First-principles data

| Compound | Symmetry | Functional | Electronic density of states N(EF) with SO coupling [per eV per atom] |
|---|---|---|---|
| tetragonal MgPd₇Te₂ | I4/mmm | DFT-r2SCAN | 0.46 |